Relaxed structures from a DFT study of Mn on Al's site in AlN (P63mc)

They can include metastable forms, forms that only their symmetry keeps from distorting, and reference structures, such as a clean host or a free molecule. Many lattices were held, and may come from another functional. Learned potentials proposed many of the starting structures, and made any amorphous part.

A supercell with the defect (79 Al, 1 Mn and 80 N atoms, net moment 4 μB), relaxed in HSE06:
160
Lattice="-12.4285 0 0 6.2142 -5.3817 9.9579 -1.5536 13.4542 0" pbc="T T T"
Al -12.441 1.817 0
Al -9.307 1.817 0
Al -6.211 1.796 -0.001
Al -3.11 1.797 -0.001
Al -7.759 4.492 0.003
Al -4.662 4.484 0.003
Al -1.56 4.492 0.001
Al -9.314 7.165 0.002
Al -6.212 7.176 0.002
Al -3.115 7.167 0.003
Al -10.862 9.843 0
Al -1.567 9.842 0
Al -7.765 9.864 -0.001
Al -4.663 9.865 -0.001
Al -9.299 12.557 0
Al -6.214 12.56 0.002
Al -3.13 12.558 0
N -10.876 -0.897 1.891
N -7.76 -0.895 1.901
N -4.661 -0.895 1.903
N -1.562 -0.894 1.901
N -9.314 1.801 1.901
N -6.212 1.795 1.9
N -3.109 1.796 1.9
N -0.007 1.801 1.901
N -10.875 4.483 1.9
N -7.763 4.487 1.905
N -4.661 4.485 1.905
N -1.557 4.486 1.902
N -9.318 7.169 1.905
N -6.213 7.175 1.905
N -3.111 7.17 1.905
N -0.001 7.171 1.9
N -10.872 9.855 1.901
N -7.766 9.865 1.903
N -4.662 9.865 1.903
N -1.557 9.856 1.901
Al -10.875 0.923 2.474
Al -7.764 0.899 2.489
Al -4.66 0.898 2.491
Al -1.557 0.9 2.489
Al -9.319 3.594 2.49
Al -6.213 3.587 2.492
Al -3.108 3.589 2.491
Al -0.003 3.594 2.49
Al -10.874 6.277 2.489
Al -7.763 6.279 2.498
Al -4.664 6.278 2.498
Al -1.555 6.278 2.491
Al -9.317 8.964 2.49
Al -6.214 8.967 2.495
Al -3.111 8.964 2.491
Al 0 8.964 2.489
Al -10.854 11.648 2.474
Al -1.575 11.648 2.475
Al -7.763 11.66 2.491
Al -4.665 11.66 2.491
N -9.325 -1.792 4.375
N -6.214 -1.794 4.39
N -3.107 -1.794 4.391
N 0.003 -1.792 4.375
N -7.767 0.898 4.389
N -4.661 0.897 4.391
N -1.554 0.898 4.388
N 1.553 0.894 4.375
N -9.322 3.589 4.39
N -6.214 3.587 4.392
N -3.107 3.588 4.391
N 0 3.589 4.391
N -7.764 6.28 4.402
N -4.664 6.28 4.402
N -1.553 6.278 4.391
N 1.553 6.279 4.39
N -9.321 8.97 4.39
N -6.214 8.966 4.4
N -3.107 8.97 4.39
N 0 8.969 4.388
Al -7.769 -0.896 4.974
Al -4.661 -0.897 4.981
Al -1.553 -0.896 4.974
Al 1.553 -0.897 4.974
Al -9.322 1.793 4.974
Al -6.214 1.793 4.981
Al -3.107 1.793 4.98
Al 0 1.794 4.974
Al -7.768 4.482 4.981
Al -4.66 4.481 4.982
Al -1.554 4.485 4.981
Al 1.553 4.485 4.981
Al -9.324 7.176 4.98
Al -6.214 7.175 5.001
Al -3.105 7.176 4.981
Al 0 7.175 4.979
Al -7.769 9.867 4.98
Al -4.659 9.867 4.98
Al -1.553 9.866 4.975
Al 1.552 9.866 4.974
N -6.219 -3.584 6.878
N -3.102 -3.584 6.878
N 0.001 -3.586 6.875
N 3.106 -3.585 6.875
N -7.772 -0.897 6.874
N -4.66 -0.898 6.881
N -1.549 -0.897 6.874
N 1.553 -0.898 6.873
N -6.215 1.79 6.88
N -3.105 1.79 6.879
N 0.002 1.793 6.875
N 3.104 1.79 6.874
N -7.769 4.476 6.879
N -4.659 4.476 6.879
N -1.553 4.483 6.881
N 1.554 4.484 6.881
N -9.327 7.177 6.878
N -6.214 7.175 6.923
N -3.102 7.177 6.878
N 0 7.177 6.877
Al -6.218 -1.789 7.469
Al -3.103 -1.789 7.47
Al 0.001 -1.793 7.468
Al 3.106 -1.793 7.467
Al -7.771 0.897 7.466
Al -4.659 0.896 7.47
Al -1.55 0.896 7.467
Al 1.553 0.895 7.468
Al -6.214 3.584 7.47
Al -3.104 3.582 7.473
Al 0.001 3.587 7.469
Al 3.104 3.582 7.471
Al -7.786 6.267 7.474
Al -4.642 6.267 7.475
Al -1.549 6.278 7.471
Al 1.55 6.279 7.471
Al -6.214 8.992 7.475
Al -3.105 8.971 7.468
Al 0 8.971 7.465
Al 3.105 8.971 7.468
N -1.549 -4.482 9.369
N 1.554 -4.482 9.367
N 4.656 -4.481 9.369
N -4.66 -4.373 9.365
N -6.226 -1.773 9.368
N -3.094 -1.773 9.369
N 0.002 -1.793 9.369
N 3.104 -1.791 9.368
N -4.659 0.897 9.37
N -1.546 0.897 9.368
N 1.55 0.891 9.368
N 4.655 0.9 9.368
N -6.214 3.582 9.37
N -3.095 3.568 9.372
N 0.001 3.585 9.37
N 3.094 3.568 9.37
N -7.861 6.223 9.364
N -4.568 6.223 9.364
N -1.537 6.277 9.37
N 1.537 6.278 9.37
Mn -6.216 7.177 9.935
Al -4.66 -0.896 9.955
Al -6.215 1.789 9.957
